DFT results

According to ωB97M-V//r2SCAN+rVV10, the reaction Si3H8(g) + H* → SiH3* + Si2H6(g) (exchange with a surface group; the molecule's Si atom gives one of its own H atoms to the leaving group, and takes the surface's) at a surface Si atom on H-passivated Si(111) (periodic surface cell, 1.15 nm²) (remark: not checked against measurements; a higher saddle may lie on the way) has an activation barrier relative to the adsorbed state of 1.78 eV, a relative energy of the transition state (zero = separated reactants) of 1.38 eV, a reverse barrier from the adsorbed products of 2.01 eV and an overall barrier height, largest energy difference between any state and a later, higher one, counting desorption of 1.78 eV. At the LAK on r2SCAN geometries level, an O atom (neighbours Ga at 1.85 Å (which has 5 O), Zn at 2.02 Å (4 O), In at 2.09 Å (4 O); 3.32 Å from the defect) at an O vacancy holding two H (charge 0; as two H on metals; the missing O was bonded to 2 In and 1 Ga; nearest metals In at 2.0 Å, Ga at 2.0 Å, In at 2.9 Å, Ga at 3.6 Å and Ga at 3.9 Å) in amorphous InGaZnO4 (remark: such values missed their lab check; a learned potential made the glass; includes a lasting rearrangement of the glass) shows a ¹⁷O quadrupolar coupling constant C_Q of 4.89 MHz and an EFG asymmetry parameter η of 0.57. According to r2SCAN with HSE06 band edges + a polaron self-interaction correction, P on Pb's site in tetragonal PbTiO3 in P4mm (remark: the host's gap is unsure; this method missed its lab check) has a (+1/0) donor level above the valence band of 2.81 eV and a (+1/0) donor level below the conduction band of 0.24 eV. According to HSE, a Hf atom (bonded to 8 O at 2.03 to 2.78 Å; 3.4 Å into the amorphous HfO2 from the interface) in a stack of HfO2 on In-terminated InP(001) (remark: one small model of the interface) has an IAO-derived net atomic charge q(Hf) in the ground state of 1.52 e. According to r2SCAN+rVV10, a surface Al atom (bonded to F and 3 O; 1.6 Å below the adsorbate-free surface's top heavy atom) beside intact adsorbed H2O on amorphous Al2O3 with 7.2 F atoms/nm² (coverage = 0.90/nm2) (remark: one small patch, and a learned potential made the glass; the surface is metastable, as it has a lower form; a bond of the surface opens) has a d(Al–F) of 1.65 Å, an Al-O bond length (min) of 1.76 Å and a largest bonded Al–O distance of 1.85 Å. At the GGA-PBEsol level, CaTiO3 with the perovskite structure ((111) film at 0% biaxial strain, space group Pmn21) (remark: not checked against measurements) shows a lowest Γ-point optical phonon frequency (20-atom cell, no LO-TO splitting) of 83 cm⁻¹ and a Gamma-point frequency of the top optical branch (20-atom cell, nonanalytic term omitted) of 796 cm⁻¹. According to r²SCAN, interstitial C in beta-Si3N4 in P63/m (in its lowest form at each charge) (remark: the supercell may bias an open shell's anisotropy; not checked against measurements) has a biaxial strain coefficient of the formation energy ((001) plane, tensile strain positive) in charge state -1, Fermi energy at the valence-band maximum of -40 meV/%, a minimum ∂E_form/∂ε over orientations, uniaxial tension along [100] with lateral relaxation, charge state -1, Fermi level at E_v of -47 meV/% and a max. dE_f/dε over orientations (uniaxial stress ∥ [100], tensile ε > 0, q = -1, E_F = E_VBM) of 25 meV/%. According to optB88-vdW//r2SCAN+rVV10, the reaction [C5H9O2]* + Hf(NMe2)4 → NMe2* + [C5H9O2]Hf(NMe2)3* (Hf(NMe2)4 = tetrakis(dimethylamido)hafnium) at a full inhibitor layer of pivalic acid (bound by tBuCOOH → C5H9O2* + ½ H2; 3.4 per nm²), less one molecule per cell, on bare Cu(111) (1.48 nm² cell) (remark: not checked against measurements; an unconfirmed saddle) has a ΔE_TS (vs. separated reactants) of -0.06 eV and an activation energy from the adsorbed state of 1.27 eV. According to ωB97X-D3(BJ), the gas-phase abstraction SiH3N(CH3)2 + OH → SiH2N(CH3)2 + H2O has a r(Si–H) of the reacting bond in the first reactant of 1.49 Å, a Mayer bond index for the Si-H bond that reacts in the first reactant of 0.95 and a Hirshfeld charge q_Si in reactant 1 of 0.34 e. According to harmonic transition-state theory on optB88-vdW//rev-vdW-DF2, the splitting of surface-bound SiIOC(CH3)(CHC(CH3)(O)) into surface-bound acac and SiI fragments on the RhSi(011) slab terminated by silicon (structure type MnP, cell edges b < a < c) (acac: acetylacetonate) (remark: the same calculation in rev-vdW-DF2 missed its lab check on barriers) has a log10(k_f/s⁻¹) at 200 °C of 0.1, a log10(k_f/s⁻¹) at 300 °C of 2.7, a log10(k_f/s⁻¹) at 400 °C of 4.4 and a log10 of the reverse rate constant in s⁻¹ at 300 °C, per site at unit coverages of 12.0. At the r2SCAN + T-matrix and Boltzmann transport level, H on O's site in monoclinic HfO2 in P21/c (threefold O site, charge +1, no free-carrier scattering, 1e20 defects/cm³, averaged over directions) (remark: this method missed its lab check on dopants that give free carriers; the defect's scattering is probably a little low; the host's anharmonic force constants fit less well than usual) shows a phonon thermal conductivity at 200 K of 18.9 W/m-K, a phonon thermal conductivity at 400 K of 8.98 W/m-K and a phonon thermal conductivity at 600 K of 6.09 W/m-K. At the GGA-PBEsol level, rutile TiO2 with 1 S for O in 8 formula units (stress-free, space group Cm, the ideal rutile cell's axes a ≤ b) (remark: the same calculation in r2SCAN+rVV10 missed its lab check; the cell is polar, so this may be a frozen ferroelectric's response; undoped rutile TiO2 comes out much too soft) shows a soft-mode frequency ω_s in the a direction of 90 cm⁻¹, a soft TO mode frequency for E ∥ b of 90 cm⁻¹, an ω_soft (E ∥ c) of 131 cm⁻¹, a soft-mode share of the a-axis lattice permittivity of 0.18, a proportion of the ionic dielectric response along b arising from the soft phonon of 0.16 and a relative weight of the soft mode in the phonon part of the permittivity (E ∥ c) of 0.11. According to GGA-PBEsol, tetragonal (P42/nmc) ZrO2 with N on 3.12% of the anion sites and compensating vacancies on 1.56% of the O sites (clamped to the polar phase's (001) plane at +2% biaxial strain, in its own lowest orientation, Zr32O61N2 cell) (remark: not checked against measurements; the tetragonal cell is distorted, and is tetragonal only on average) has a pseudocubic short-axis length of 5.144 Å, an intermediate-length cell edge in the pseudocubic setting of 5.155 Å and a longest pseudocubic lattice parameter of 5.357 Å. According to r2SCAN + Boltzmann transport with a constant mean free path, ScPtGe in Pnma (r2SCAN structure, axes b < a < c) (remark: this method missed its lab check; so anisotropic that a polycrystal's value can lie far from the mean) has an apparent carrier conc. n_Hall at 295 K (from magnitude of avg. R_H) of 2.48 ×10²² cm⁻³ and a Hall-effect mobility at 295 K per nm of carrier mean free path of 1.43 cm²/Vs. According to PBEsol + Landauer transport, the Σ3 (110) twist grain boundary in bcc V (remark: the same calculation in r2SCAN missed its lab check; its magnetic state is unsure) has a spin-up areal resistance of 0.856 fΩ m² and a spin-down resistance-area product of 0.856 fΩ m². According to r²SCAN, one Cl atom captured by the Al monovacancy in CuAl2 in I4/mcm, No. 140 (Cl coordinated by 4 Al and 2 Cu) has a Cl vibrational energy ħω (lowest of three modes, frozen host lattice) of 23 meV, an intermediate ħω of the three localized Cl modes in a rigid host lattice of 24 meV and a highest Cl vibrational frequency ħω in the rigid-lattice approximation of 27 meV. At the r2SCAN+rVV10 level, the reaction [C4H12NSi]* + Ru(chd)(CO)3 → [C4H12NSi]Ru(chd)(CO)2* + CO (Ru(chd)(CO)3 = tricarbonyl(1,3-cyclohexadiene)ruthenium) at a full inhibitor layer of bis(dimethylamino)dimethylsilane (bound by SiMe2(NMe2)2 + H* → SiC4H12N* + C2H7N; 2.1 per nm²) on a-SiO2 with an OH site density of 4.1 sites/nm² (simulation cell cross-section 1.45 nm²) (remark: an unconfirmed saddle; one patch of a glass that a learned potential made; the slab has a lower form) shows a QTAIM charge of the reacting N atom at the transition state of -1.46 e, a QTAIM charge of the reacting Ru atom at the transition state of 0.80 e and a QTAIM charge of the reacting C atom at the transition state of 1.12 e. According to r2SCAN ΔSCF, the Ge_{Zr}-C_{O} complex in monoclinic ZrO2 in P2_1/c, No. 14 (charge -2, on the O site with 4 Zr at 2.15 to 2.27 Å, atom: Ge with 3 O at 1.82 to 1.93 Å and 1 C at 1.90 Å, part of the defect) (remark: such values missed their lab check) has a ΔE_B(Ge 2p) relative to Ge_Zr (q = 0) of -1.23 eV, an initial-state component of the Ge 2p XPS chemical shift, referenced to germanium substituting for zirconium in the 0 charge state of -0.91 eV and a final-state screening term in ΔE_B(Ge 2p) relative to Ge_Zr(q = 0) of -0.32 eV. At the harmonic transition-state theory on RPBE//rev-vdW-DF2 level, the decomposition of surface-bound (CH3)3CNH2 to surface-bound (CH3)3CNH and hydrogen adatom on Mo(110) shows a log10(k_f/s⁻¹) at 200 °C of 4.7, a log10(k_f/s⁻¹) at 300 °C of 6.1, a log10(k_f/s⁻¹) at 400 °C of 7.1, a log10 of the reverse rate constant in s⁻¹ at 300 °C, per site at unit coverages of 0.5 and a base-10 logarithm of the reactive sticking coefficient at 300 °C of -8.1. At the r2SCAN-D4/SMD//B3LYP-D4 with 12 explicit outer waters level, the aqueous equilibrium [Sr(H2PO4)(H2O)7]⁺ ⇌ [Sr(HPO4)(H2O)7] + H⁺ (ligand, in any protonation state: phosphate) (remark: the same calculation in ωB97M-V/SMD missed its lab check; the method's mean absolute error on like measurements is 2.6 log units) shows a pK_a at 25 °C of 4.4. According to harmonic transition-state theory on rev-vdW-DF2, the loss of one CH3CH(CH2)CH3 ligand from Al(CH3CH(CH2)CH3)2(Me-amd)* to give Al(CH3CH(CH2)CH3)(Me-amd)* + CH3CH(CH2)CH3* on RhAl(110) (Al/Rh-terminated) (Me-amd: N,N'-dimethylacetamidinate) (remark: this method missed its lab check on barriers) has a log10(k_f/s⁻¹) at 200 °C of 9.5, a log10(k_f/s⁻¹) at 300 °C of 10.2, a log10(k_f/s⁻¹) at 400 °C of 10.7, a log10 of the reverse rate constant in s⁻¹ at 300 °C, per site at unit coverages of 4.7 and a base-10 logarithm of the reactive sticking coefficient at 300 °C of 0.0. According to r2SCAN+rVV10//rev-vdW-DF2, the reaction Ir(CH2CHCH2)3* → Ir(CH2CHCH2)2(CH2CHCH)* + H* on Al/Ir-terminated IrAl(110) (remark: this method puts whole depositions too far uphill) has a reaction energy with each species adsorbed separately of -2.95 eV. At the PBE0-D3(BJ)/SMD//B3LYP-D4 with 12 explicit outer waters level, the reaction [FeCl3(H2O)3] + Cl⁻ ⇌ [FeCl4]⁻ + 3 H2O in aqueous solution (remark: the same calculation in ωB97M-V/SMD missed its lab check; the method's mean absolute error on like measurements is 2.2 log units) shows a log10 of the complex formation constant at 25 °C of -3.3. According to r²SCAN, Na_{i} in anatase (TiO2) has a Bader charge on Na for defect charge state q = +1 of 0.84 e.